Relaxed structures from a DFT study of W on Si's site at the Frank partial of interstitial type in Si (Fd-3m)

They can include metastable forms and reference structures, such as a clean host or a free molecule. Learned potentials proposed many of the starting structures, and made any amorphous part.

The defect in the dipole's cell (Si623W, net moment 2 μB), relaxed in r2SCAN:
624
Lattice="20.0514 -20.3168 -0.0005 20.2121 20.3168 -0.0013 0 0 15.3992" pbc="T T T"
Si 25.357 -12.393 0.02
Si 18.647 -9.76 0.017
Si 14.124 -9.154 0.001
Si 20.895 -9.013 0.039
Si 14.136 -6.765 0.041
Si 25.553 6.797 0.034
Si 18.797 9.021 0.039
Si 25.577 9.188 -0.001
Si 21.045 9.772 0.017
Si 14.335 12.401 0.021
Si 25.372 -10.05 0.059
Si 27.657 -9.522 0.104
Si 27.653 -7.14 0.12
Si 20.918 -6.663 0.079
Si 29.918 -6.563 0.133
Si 23.196 -5.979 0.101
Si 16.37 -5.896 0.067
Si 23.235 -3.606 0.142
Si 16.383 -3.516 0.118
Si 11.799 -2.811 0.119
Si 18.66 -2.737 0.129
Si 21.029 2.75 0.129
W 27.936 2.788 0.137
Si 23.305 3.532 0.117
Si 16.449 3.605 0.141
Si 23.323 5.913 0.065
Si 16.493 5.981 0.1
Si 9.776 6.561 0.132
Si 18.772 6.67 0.079
Si 12.04 7.143 0.12
Si 12.037 9.524 0.104
Si 14.321 10.057 0.059
Si 29.935 -4.169 0.18
Si 25.519 -2.905 0.169
Si 18.71 -0.366 0.193
Si 20.985 0.377 0.194
Si 14.164 2.895 0.168
Si 9.757 4.164 0.177
Si 25.512 -0.49 0.285
Si 14.174 0.473 0.28
Si 11.914 -0.295 0.425
Si 27.791 0.225 0.472
Si 8.3 -1.338 1.471
Si 31.366 1.359 1.469
Si 6.012 -1.135 1.596
Si 33.659 1.152 1.595
Si 19.745 -19.146 1.748
Si 35.839 -1.941 1.737
Si 33.727 -1.11 1.654
Si 5.953 1.126 1.654
Si 3.843 1.956 1.737
Si 37.81 1.98 1.73
Si 22.087 18.35 1.73
Si 19.939 19.159 1.748
Si 17.562 -15.995 1.834
Si 6.385 -4.766 1.839
Si 8.503 -3.633 1.838
Si 31.177 3.665 1.818
Si 33.308 4.784 1.835
Si 22.129 16.009 1.833
Si 24.118 -16.061 1.868
Si 19.756 -15.204 1.852
Si 26.442 -13.252 1.944
Si 13.083 -13.206 1.864
Si 19.754 -12.873 1.896
Si 15.266 -12.231 1.885
Si 21.988 -12.146 1.919
Si 15.273 -9.873 1.924
Si 10.811 -9.569 1.888
Si 17.501 -9.019 1.946
Si 10.855 -7.191 1.886
Si 33.328 -4.73 1.898
Si 35.622 -4.242 1.869
Si 6.362 4.74 1.897
Si 28.847 7.221 1.879
Si 22.193 9.032 1.945
Si 28.888 9.6 1.887
Si 24.42 9.892 1.923
Si 17.704 12.155 1.919
Si 24.429 12.249 1.885
Si 19.938 12.885 1.896
Si 26.612 13.226 1.864
Si 13.251 13.26 1.946
Si 19.935 15.216 1.852
Si 28.74 -10.441 2.032
Si 22.008 -9.811 1.961
Si 24.284 -9.186 1.987
Si 31.001 -7.496 2.044
Si 24.304 -6.824 2.023
Si 17.517 -6.657 1.988
Si 26.584 -6.209 2.05
Si 12.977 -6.029 1.97
Si 19.779 -5.884 2.008
Si 12.966 -3.593 2.035
Si 19.913 5.893 2.007
Si 26.721 6.069 1.954
Si 13.107 6.208 2.048
Si 22.175 6.67 1.987
Si 15.387 6.828 2.022
Si 8.694 7.497 2.042
Si 15.408 9.191 1.986
Si 17.683 9.82 1.961
Si 10.955 10.442 2.033
Si 26.619 -3.804 2.087
Si 19.81 -3.52 2.051
Si 22.098 -2.792 2.07
Si 15.227 -2.736 2.05
Si 22.121 -0.415 2.127
Si 17.569 0.422 2.126
Si 24.431 2.736 2.058
Si 17.592 2.798 2.069
Si 10.791 3.157 2.136
Si 19.878 3.53 2.051
Si 26.68 3.613 2.064
Si 13.07 3.801 2.084
Si 28.904 -3.19 2.156
Si 15.303 -0.34 2.178
Si 24.388 0.34 2.179
Si 10.877 0.719 2.425
Si 28.82 -0.777 2.451
Si 8.826 -0.068 3.334
Si 30.858 0.078 3.333
Si 5.035 -1.925 3.543
Si 34.645 1.94 3.541
Si 32.534 -1.584 3.577
Si 2.88 -1.158 3.645
Si 36.801 1.172 3.643
Si 7.153 1.597 3.574
Si 20.758 -18.343 3.678
Si 36.84 -1.142 3.661
Si 2.844 1.155 3.662
Si 18.927 18.356 3.677
Si 20.832 -16.001 3.773
Si 23.048 -15.263 3.796
Si 16.468 -15.228 3.764
Si 16.431 -12.906 3.806
Si 23.078 -12.95 3.841
Si 18.644 -12.099 3.825
Si 11.955 -10.232 3.814
Si 9.706 -6.538 3.801
Si 5.181 -4.215 3.754
Si 9.726 -4.148 3.787
Si 32.246 -3.872 3.821
Si 7.445 3.881 3.819
Si 29.965 4.168 3.776
Si 34.511 4.231 3.75
Si 29.987 6.559 3.797
Si 32.122 7.721 3.791
Si 25.58 9.184 3.849
Si 27.739 10.253 3.814
Si 21.049 12.112 3.824
Si 27.783 12.617 3.793
Si 23.261 12.922 3.806
Si 16.613 12.96 3.841
Si 23.225 15.243 3.764
Si 16.642 15.275 3.796
Si 18.858 16.013 3.773
Si 25.357 -12.393 3.87
Si 25.372 -10.051 3.909
Si 18.649 -9.759 3.867
Si 14.116 -9.165 3.852
Si 20.897 -9.011 3.889
Si 14.133 -6.773 3.891
Si 20.921 -6.66 3.93
Si 16.367 -5.9 3.917
Si 23.328 5.91 3.913
Si 18.772 6.67 3.929
Si 25.563 6.789 3.889
Si 18.796 9.021 3.889
Si 21.045 9.771 3.867
Si 14.321 10.057 3.909
Si 14.335 12.401 3.871
Si 27.656 -9.522 3.954
Si 27.653 -7.141 3.972
Si 29.921 -6.571 3.99
Si 23.2 -5.973 3.951
Si 29.939 -4.181 4.042
Si 23.242 -3.596 3.992
Si 16.38 -3.519 3.968
Si 25.529 -2.89 4.02
Si 11.798 -2.811 3.97
Si 18.658 -2.74 3.98
Si 18.707 -0.367 4.044
Si 20.982 0.375 4.045
Si 21.023 2.748 3.984
Si 27.905 2.812 3.972
Si 14.163 2.894 4.018
Si 23.296 3.528 3.979
Si 16.449 3.605 3.991
Si 9.757 4.165 4.027
Si 16.493 5.981 3.95
Si 9.776 6.561 3.982
Si 12.041 7.142 3.97
Si 12.038 9.524 3.954
Si 25.52 -0.468 4.133
Si 14.174 0.473 4.13
Si 11.913 -0.295 4.275
Si 27.785 0.287 4.279
Si 8.299 -1.338 5.321
Si 31.385 1.35 5.322
Si 6.012 -1.135 5.445
Si 33.673 1.149 5.447
Si 33.735 -1.113 5.506
Si 5.952 1.126 5.504
Si 19.744 -19.146 5.597
Si 35.844 -1.945 5.588
Si 3.842 1.956 5.587
Si 37.808 1.98 5.579
Si 22.086 18.351 5.58
Si 19.939 19.159 5.597
Si 24.119 -16.061 5.717
Si 17.562 -15.995 5.683
Si 19.757 -15.203 5.702
Si 13.08 -13.208 5.713
Si 19.755 -12.872 5.746
Si 15.263 -12.232 5.734
Si 10.808 -9.574 5.738
Si 10.855 -7.194 5.735
Si 6.384 -4.766 5.688
Si 33.33 -4.73 5.748
Si 35.625 -4.245 5.719
Si 8.503 -3.633 5.688
Si 31.187 3.649 5.678
Si 6.363 4.739 5.747
Si 33.306 4.782 5.683
Si 28.84 7.213 5.732
Si 28.886 9.593 5.737
Si 24.43 12.247 5.734
Si 19.938 12.885 5.745
Si 26.612 13.226 5.713
Si 19.934 15.216 5.702
Si 22.128 16.009 5.683
Si 26.442 -13.252 5.794
Si 21.989 -12.144 5.768
Si 15.272 -9.874 5.773
Si 22.01 -9.809 5.811
Si 24.285 -9.183 5.836
Si 17.501 -9.019 5.795
Si 17.518 -6.657 5.838
Si 12.976 -6.032 5.819
Si 26.721 6.042 5.814
Si 22.178 6.669 5.836
Si 22.193 9.031 5.794
Si 15.408 9.191 5.836
Si 17.683 9.82 5.81
Si 24.421 9.889 5.772
Si 17.704 12.156 5.768
Si 13.251 13.26 5.796
Si 28.74 -10.441 5.882
Si 31.002 -7.5 5.898
Si 24.307 -6.82 5.873
Si 26.587 -6.203 5.899
Si 19.78 -5.882 5.858
Si 26.623 -3.795 5.936
Si 12.966 -3.595 5.884
Si 19.812 -3.519 5.9
Si 22.099 -2.789 5.919
Si 15.226 -2.737 5.9
Si 24.467 2.745 5.901
Si 17.59 2.798 5.92
Si 19.876 3.529 5.904
Si 26.728 3.602 5.887
Si 13.069 3.8 5.934
Si 19.915 5.893 5.857
Si 13.107 6.207 5.898
Si 15.387 6.828 5.872
Si 8.694 7.497 5.892
Si 10.956 10.44 5.885
Si 28.902 -3.155 5.992
Si 22.124 -0.412 5.977
Si 15.302 -0.341 6.028
Si 24.391 0.349 6.029
Si 17.568 0.421 5.976
Si 10.791 3.157 5.986
Si 28.815 -0.716 6.282
Si 10.877 0.719 6.275
Si 8.825 -0.068 7.183
Si 30.863 0.082 7.187
Si 5.034 -1.925 7.392
Si 32.535 -1.584 7.426
Si 7.152 1.597 7.423
Si 34.65 1.94 7.394
Si 20.756 -18.343 7.527
Si 2.879 -1.158 7.495
Si 36.842 -1.142 7.512
Si 2.842 1.155 7.511
Si 36.805 1.171 7.494
Si 18.928 18.355 7.528
Si 20.835 -16.001 7.621
Si 23.051 -15.263 7.644
Si 16.467 -15.228 7.612
Si 9.706 -6.539 7.65
Si 5.18 -4.214 7.603
Si 9.726 -4.149 7.636
Si 29.968 4.166 7.63
Si 34.511 4.231 7.598
Si 29.988 6.557 7.647
Si 32.122 7.72 7.641
Si 27.783 12.615 7.642
Si 23.224 15.244 7.613
Si 16.643 15.273 7.647
Si 18.859 16.013 7.623
Si 16.431 -12.906 7.655
Si 23.079 -12.949 7.69
Si 25.358 -12.392 7.72
Si 18.644 -12.099 7.674
Si 11.955 -10.232 7.664
Si 18.649 -9.758 7.716
Si 14.115 -9.165 7.701
Si 20.898 -9.01 7.738
Si 14.133 -6.773 7.741
Si 32.247 -3.871 7.669
Si 7.445 3.881 7.669
Si 25.563 6.785 7.736
Si 18.796 9.021 7.738
Si 25.58 9.179 7.698
Si 21.045 9.771 7.716
Si 27.739 10.251 7.662
Si 21.049 12.112 7.674
Si 14.336 12.401 7.721
Si 23.261 12.922 7.654
Si 16.614 12.959 7.691
Si 25.373 -10.049 7.759
Si 27.657 -9.52 7.804
Si 27.654 -7.138 7.821
Si 20.922 -6.659 7.779
Si 29.918 -6.557 7.834
Si 23.201 -5.971 7.801
Si 16.367 -5.899 7.766
Si 23.244 -3.595 7.842
Si 16.381 -3.519 7.818
Si 11.798 -2.812 7.819
Si 18.659 -2.739 7.829
Si 21.035 2.749 7.829
Si 27.899 2.822 7.822
Si 23.315 3.531 7.82
Si 16.447 3.605 7.841
Si 23.328 5.911 7.765
Si 16.493 5.98 7.8
Si 9.776 6.561 7.832
Si 18.773 6.67 7.778
Si 12.041 7.141 7.821
Si 12.038 9.522 7.805
Si 14.321 10.057 7.759
Si 29.936 -4.16 7.882
Si 25.53 -2.886 7.87
Si 18.709 -0.366 7.893
Si 20.984 0.377 7.894
Si 14.162 2.894 7.868
Si 9.757 4.164 7.877
Si 25.52 -0.464 7.983
Si 14.173 0.473 7.98
Si 11.913 -0.295 8.125
Si 27.78 0.302 8.132
Si 8.299 -1.337 9.17
Si 31.386 1.354 9.175
Si 6.012 -1.135 9.295
Si 33.674 1.15 9.298
Si 19.744 -19.147 9.449
Si 35.842 -1.944 9.438
Si 33.733 -1.113 9.357
Si 5.952 1.126 9.353
Si 3.842 1.956 9.437
Si 37.809 1.98 9.431
Si 22.087 18.35 9.43
Si 19.939 19.159 9.448
Si 17.568 -15.995 9.528
Si 19.761 -15.203 9.549
Si 6.384 -4.764 9.537
Si 8.502 -3.633 9.537
Si 31.191 3.653 9.532
Si 33.31 4.784 9.532
Si 22.129 16.009 9.533
Si 24.118 -16.061 9.568
Si 26.442 -13.252 9.644
Si 13.083 -13.206 9.562
Si 19.756 -12.872 9.594
Si 15.265 -12.23 9.583
Si 21.99 -12.144 9.617
Si 15.273 -9.873 9.622
Si 10.808 -9.572 9.587
Si 17.502 -9.018 9.644
Si 10.855 -7.193 9.584
Si 33.329 -4.73 9.598
Si 35.624 -4.245 9.568
Si 6.362 4.739 9.597
Si 28.841 7.215 9.581
Si 22.193 9.032 9.644
Si 28.886 9.594 9.585
Si 24.419 9.893 9.617
Si 17.704 12.155 9.619
Si 24.429 12.25 9.582
Si 19.938 12.884 9.595
Si 26.611 13.227 9.561
Si 13.251 13.26 9.645
Si 19.935 15.216 9.552
Si 28.74 -10.44 9.732
Si 22.011 -9.809 9.66
Si 24.286 -9.182 9.685
Si 31.001 -7.496 9.741
Si 24.308 -6.818 9.722
Si 17.518 -6.656 9.687
Si 26.588 -6.201 9.748
Si 12.976 -6.031 9.668
Si 19.78 -5.882 9.707
Si 12.966 -3.594 9.734
Si 19.812 -3.518 9.75
Si 15.226 -2.736 9.749
Si 19.88 3.53 9.748
Si 26.731 3.609 9.737
Si 19.914 5.894 9.706
Si 26.721 6.048 9.666
Si 13.107 6.207 9.748
Si 22.177 6.67 9.685
Si 15.387 6.828 9.722
Si 8.694 7.497 9.742
Si 15.409 9.191 9.686
Si 17.683 9.82 9.661
Si 10.955 10.443 9.732
Si 26.624 -3.793 9.785
Si 28.903 -3.15 9.84
Si 22.1 -2.788 9.769
Si 22.124 -0.411 9.826
Si 17.569 0.422 9.825
Si 24.47 2.748 9.753
Si 17.592 2.798 9.768
Si 10.791 3.157 9.836
Si 13.069 3.8 9.784
Si 15.303 -0.341 9.877
Si 24.391 0.351 9.88
Si 28.812 -0.71 10.136
Si 10.877 0.719 10.125
Si 8.825 -0.068 11.033
Si 30.86 0.088 11.04
Si 5.035 -1.925 11.243
Si 34.647 1.94 11.247
Si 32.53 -1.582 11.276
Si 2.88 -1.158 11.345
Si 36.802 1.17 11.346
Si 7.152 1.597 11.273
Si 20.757 -18.343 11.378
Si 36.84 -1.143 11.363
Si 2.843 1.155 11.362
Si 34.527 4.233 11.44
Si 18.927 18.355 11.378
Si 20.832 -16.001 11.472
Si 23.048 -15.263 11.495
Si 16.479 -15.226 11.457
Si 16.435 -12.904 11.503
Si 23.078 -12.949 11.54
Si 18.647 -12.097 11.523
Si 11.956 -10.228 11.512
Si 14.117 -9.163 11.55
Si 9.707 -6.536 11.499
Si 5.181 -4.215 11.454
Si 9.726 -4.147 11.485
Si 32.246 -3.87 11.519
Si 7.445 3.881 11.519
Si 29.974 4.173 11.481
Si 29.991 6.564 11.496
Si 32.125 7.725 11.489
Si 25.577 9.193 11.545
Si 27.738 10.258 11.508
Si 21.049 12.112 11.524
Si 27.783 12.621 11.49
Si 23.261 12.922 11.504
Si 16.614 12.96 11.541
Si 23.225 15.243 11.463
Si 16.642 15.274 11.496
Si 18.858 16.012 11.473
Si 25.358 -12.393 11.569
Si 25.372 -10.05 11.608
Si 18.651 -9.757 11.566
Si 20.898 -9.009 11.588
Si 14.134 -6.771 11.59
Si 20.922 -6.658 11.628
Si 16.368 -5.898 11.616
Si 23.327 5.913 11.615
Si 16.493 5.981 11.65
Si 18.772 6.67 11.628
Si 25.557 6.803 11.578
Si 18.797 9.021 11.588
Si 21.045 9.772 11.566
Si 14.321 10.057 11.609
Si 14.335 12.401 11.571
Si 27.657 -9.521 11.653
Si 27.653 -7.139 11.669
Si 29.918 -6.562 11.68
Si 23.201 -5.971 11.65
Si 29.937 -4.169 11.725
Si 23.244 -3.595 11.691
Si 16.381 -3.518 11.667
Si 25.53 -2.887 11.72
Si 11.799 -2.811 11.668
Si 18.659 -2.738 11.678
Si 18.71 -0.366 11.743
Si 20.985 0.377 11.744
Si 21.031 2.749 11.677
Si 27.906 2.827 11.676
Si 14.163 2.894 11.718
Si 23.307 3.531 11.666
Si 16.449 3.605 11.69
Si 9.757 4.165 11.726
Si 9.776 6.561 11.682
Si 12.04 7.143 11.67
Si 12.037 9.524 11.653
Si 25.519 -0.464 11.833
Si 14.174 0.473 11.83
Si 11.914 -0.294 11.975
Si 27.777 0.301 11.991
Si 8.3 -1.338 13.02
Si 31.378 1.362 13.031
Si 6.012 -1.135 13.145
Si 33.728 -1.113 13.207
Si 5.953 1.126 13.203
Si 33.667 1.149 13.151
Si 19.744 -19.146 13.298
Si 35.839 -1.944 13.288
Si 3.843 1.956 13.287
Si 37.809 1.98 13.28
Si 22.087 18.35 13.28
Si 19.94 19.159 13.298
Si 24.118 -16.061 13.417
Si 17.562 -15.995 13.382
Si 19.757 -15.204 13.402
Si 13.09 -13.198 13.408
Si 19.754 -12.873 13.445
Si 15.271 -12.227 13.432
Si 10.811 -9.565 13.436
Si 10.856 -7.188 13.434
Si 6.385 -4.766 13.388
Si 33.328 -4.73 13.447
Si 35.623 -4.244 13.418
Si 8.503 -3.633 13.388
Si 31.223 3.673 13.37
Si 6.362 4.74 13.447
Si 33.335 4.794 13.37
Si 28.844 7.232 13.428
Si 28.887 9.608 13.432
Si 24.429 12.25 13.433
Si 19.938 12.885 13.445
Si 26.613 13.226 13.412
Si 19.935 15.216 13.402
Si 22.129 16.009 13.383
Si 26.442 -13.252 13.494
Si 21.988 -12.145 13.468
Si 15.276 -9.87 13.471
Si 22.009 -9.81 13.51
Si 24.284 -9.184 13.535
Si 17.504 -9.016 13.494
Si 17.519 -6.655 13.537
Si 12.978 -6.028 13.518
Si 26.716 6.086 13.51
Si 22.175 6.67 13.535
Si 22.193 9.033 13.494
Si 15.408 9.191 13.536
Si 17.683 9.82 13.51
Si 24.42 9.893 13.47
Si 17.704 12.156 13.469
Si 13.25 13.261 13.495
Si 28.74 -10.44 13.581
Si 31 -7.495 13.591
Si 24.305 -6.822 13.571
Si 26.585 -6.206 13.598
Si 19.781 -5.882 13.557
Si 26.623 -3.8 13.634
Si 12.967 -3.593 13.584
Si 19.812 -3.518 13.599
Si 22.1 -2.789 13.619
Si 15.227 -2.735 13.599
Si 24.458 2.747 13.601
Si 17.592 2.798 13.617
Si 19.879 3.53 13.598
Si 26.714 3.647 13.575
Si 13.069 3.801 13.633
Si 19.913 5.894 13.556
Si 13.107 6.208 13.598
Si 15.387 6.828 13.572
Si 8.694 7.497 13.592
Si 10.955 10.443 13.582
Si 28.905 -3.169 13.681
Si 22.127 -0.411 13.676
Si 15.303 -0.34 13.727
Si 24.395 0.348 13.734
Si 17.57 0.422 13.675
Si 10.791 3.157 13.686
Si 28.801 -0.742 13.986
Si 10.877 0.719 13.974
Si 8.826 -0.068 14.883
Si 30.841 0.081 14.885
Si 5.035 -1.925 15.092
Si 32.524 -1.583 15.126
Si 7.153 1.597 15.123
Si 34.647 1.941 15.095
Si 20.757 -18.343 15.227
Si 2.88 -1.158 15.195
Si 36.841 -1.141 15.211
Si 2.843 1.155 15.211
Si 36.802 1.172 15.195
Si 18.927 18.355 15.227
Si 20.832 -16.001 15.322
Si 23.049 -15.263 15.345
Si 16.468 -15.228 15.314
Si 9.707 -6.538 15.35
Si 5.181 -4.215 15.304
Si 9.726 -4.148 15.336
Si 34.512 4.232 15.299
Si 29.997 4.253 15.294
Si 30.018 6.616 15.34
Si 32.146 7.751 15.338
Si 27.783 12.617 15.342
Si 23.225 15.243 15.314
Si 16.642 15.275 15.347
Si 18.858 16.013 15.323
Si 16.431 -12.907 15.355
Si 23.078 -12.949 15.39
Si 18.643 -12.1 15.374
Si 11.965 -10.211 15.362
Si 32.245 -3.872 15.37
Si 7.445 3.881 15.368
Si 27.739 10.253 15.362
Si 21.049 12.112 15.374
Si 23.262 12.922 15.355
Si 16.613 12.96 15.391
